LAK on r2SCAN geometries run on amorphous InZnO_x (In/Zn = 5/1), O atom (bonded to 4 In; 3.37 Å from the defect) at an O vacancy holding two H (charge +2; as one H on metal and a hydroxyl; the missing O was bonded to 2 In and 1 Zn; nearest metals Zn at 1.9 Å, In at 2.3 Å, In at 2.5 Å, Zn at 2.7 Å and In at 3.4 Å) (remark: such values missed their lab check; a learned potential made the glass) finished: oxygen-17 quadrupolar coupling C_Q = -3.53 MHz
LAK on r2SCAN geometries run on amorphous GaZnO_x (Ga/Zn = 1/1), O atom (of a hydroxyl; neighbours Zn at 1.92 Å (which has 3 O), Zn at 1.96 Å (4 O), Zn at 2.38 Å (6 O); H at 0.977 Å; 0.98 Å from the defect) at interstitial H (charge -1; as a hydroxyl; nearest metals Zn at 2.4 Å, Zn at 2.5 Å, Ga at 2.6 Å, Ga at 2.7 Å and Zn at 2.7 Å) (remark: such values missed their lab check; a learned potential made the glass; metals trap two of the electrons; includes a lasting rearrangement of the glass) finished: oxygen-17 quadrupolar coupling C_Q = -5.32 MHz, η_Q = 0.35
LAK on r2SCAN geometries run on amorphous InZnO_x (In/Zn = 1/3), O atom (bonded to 4 Zn at 1.90 to 2.07 Å), no defects, quench #5 (remark: such values missed their lab check; a learned potential made the glass; the sign means little, as η is near 1) finished: oxygen-17 quadrupolar coupling C_Q = -1.92 MHz
LAK on r2SCAN geometries run on amorphous InZnO_x (In/Zn = 1/5), O atom (bonded to 1 In and 3 Zn; 3.17 Å from the defect) at an O vacancy holding one H (charge -1; as H on metal; the missing O was bonded to 4 Zn; nearest metals Zn at 1.9 Å, Zn at 1.9 Å, Zn at 2.0 Å, Zn at 2.5 Å and In at 3.0 Å) (remark: such values missed their lab check; a learned potential made the glass; it may ionize in a larger cell; metals trap two of the electrons, and in HSE06 such forms are almost never as stable as charge +1) finished: oxygen-17 quadrupolar coupling C_Q = 2.37 MHz
LAK on r2SCAN geometries run on In-Ga-Zn oxide (amorphous, 1:2:1 metal atomic ratio), O atom (bonded to 2 Ga and 1 Zn; 3.72 Å from the defect) at interstitial H (charge -1; as a hydroxyl; nearest metals Ga at 2.4 Å, Ga at 2.4 Å, In at 2.8 Å, Ga at 2.9 Å and Ga at 3.0 Å) (remark: such values missed their lab check; a learned potential made the glass; it may ionize in a larger cell; metals trap two of the electrons, and in HSE06 such forms are almost never as stable as charge +1; includes a lasting rearrangement of the glass) finished: oxygen-17 quadrupolar coupling C_Q = 5.48 MHz
DFT-r2SCAN run on amorphous InGaO_x (In/Ga = 2/1), O atom (bonded to 3 In and 1 Ga; to 2 In and 1 Ga without the defect; 2.67 Å from the defect) at interstitial H (charge -1; as a hydroxyl; nearest metals Ga at 2.5 Å, In at 2.5 Å, In at 2.9 Å, In at 2.9 Å and Ga at 2.9 Å) (remark: such values missed their lab check; a learned potential made the glass; metals trap two of the electrons, and in HSE06 such forms are almost never as stable as charge +1; includes a lasting rearrangement of the glass) finished: oxygen-17 quadrupolar coupling C_Q = -1.56 MHz, η_Q = 0.87
DFT-r2SCAN run on In-Ga-Zn oxide (amorphous, 3:1:1 metal atomic ratio), O atom (bonded to 3 In and 1 Zn; 2.81 Å from the defect) at an O vacancy holding one H (charge -1; as H on metal; the missing O was bonded to 2 In and 2 Zn; nearest metals Zn at 1.9 Å, In at 2.2 Å, In at 2.3 Å, Zn at 2.3 Å and Zn at 3.0 Å) (remark: such values missed their lab check; a learned potential made the glass; it may ionize in a larger cell; metals trap two of the electrons, and in HSE06 such forms are almost never as stable as charge +1) finished: oxygen-17 quadrupolar coupling C_Q = 3.11 MHz, η_Q = 0.48
DFT-r2SCAN run on amorphous InGaO_x (In/Ga = 1/5), O atom (bonded to 1 In and 2 Ga; 4.00 Å from the defect) at an O vacancy holding one H (charge +1; as H on metal; the missing O was bonded to 3 Ga; nearest metals Ga at 2.0 Å, Ga at 2.1 Å, Ga at 2.2 Å, In at 3.5 Å and In at 3.7 Å) (remark: such values missed their lab check; a learned potential made the glass) finished: oxygen-17 quadrupolar coupling C_Q = 4.88 MHz, η_Q = 0.17
LAK on r2SCAN geometries run on amorphous InZnO_x (In/Zn = 2/1), O atom (bonded to 1 In and 3 Zn; 2.56 Å from the defect) at interstitial H (charge -1; as H on metal; nearest metals Zn at 2.0 Å, In at 2.0 Å, Zn at 2.0 Å, Zn at 2.3 Å and Zn at 3.1 Å) (remark: such values missed their lab check; a learned potential made the glass; it may ionize in a larger cell; usually not the lowest form at this charge) finished: oxygen-17 quadrupolar coupling C_Q = 1.58 MHz
r2SCAN with semicore states run on amorphous In-Ga-Zn oxide (In:Ga:Zn = 2:1:2), O atom (bonded to 1 In and 3 Zn at 1.96 to 2.19 Å), defect-free, quenched sample 5 (remark: such values missed their lab check; a learned potential made the glass) finished: oxygen-17 quadrupolar coupling C_Q = -3.10 MHz
r2SCAN with semicore states run on amorphous In-Ga oxide (In:Ga = 1:1), O atom (bonded to 1 In and 2 Ga at 1.88 to 2.17 Å), defect-free, quenched sample 8 (remark: such values missed their lab check; a learned potential made the glass) finished: oxygen-17 quadrupolar coupling C_Q = 4.48 MHz
DFT-r2SCAN run on InGaZnO4 (amorphous, quench rate = 270 K/ps), O atom (bonded to 3 In and 1 Zn; 3.41 Å from the defect) at interstitial H (charge +1; as a hydroxyl; nearest metals Zn at 2.3 Å, Zn at 2.6 Å, In at 2.7 Å, Ga at 2.7 Å and Zn at 2.7 Å) (remark: such values missed their lab check; a learned potential made the glass) finished: oxygen-17 quadrupolar coupling C_Q = -1.65 MHz, η_Q = 0.32